| formula | system | functional | remark | result |
|---|---|---|---|---|
| HNEt2 adsorbed on bare Cu(111) | coverage 1.14 per nm², intact | rev-vdW-DF2 | - | shortest bond from adsorbate N to surface Cu 2.16 Å |
| gas-phase reaction SiH3OCH(CH3)2 → CH3CHCH2 + SiH3OH | - | PBE0-D3(BJ) | - | magnitude of the transition state's imaginary frequency 1535 cm-1; C-H distance in the transition state (breaking bond) 1.278 Å; C-O distance in the transition state (breaking bond) 2.087 Å; O-H distance in the transition state (forming bond) 1.384 Å |
| a-SiBCN containing 8 at.% H (Si28B24N54C8H10 cell) | one CO2 molecule, at one cell's lowest site, centred 2.78 Å from the nearest atom of the undisturbed glass, closest contact O to H 2.21 Å, at rest | r2SCAN+rVV10 | the glass is a bond-switching model; for the intact gas, which may also react with the glass | harmonic wavenumber of the guest with the glass held still (7th highest mode) 80 cm-1; harmonic wavenumber of the guest with the glass held still (8th highest mode) 70 cm-1; harmonic wavenumber of the guest with the glass held still (9th highest mode) 60 cm-1 |
| polar o-ZrO2 with 6.25% of the cations replaced by Ce | (001) film at +1% biaxial strain, one quasi-random Zr30Ce2O64 cell, uniform polarization reversal with the polar and spacer layers swapping roles | DFT-r2SCAN | not checked against measurements | switching barrier 32.0 meV per formula unit; energy of the reversed state relative to the start, with the dopants left in place 0.0 meV per formula unit; spontaneous polarization (half the charge switched along c) 44.7 μC/cm² |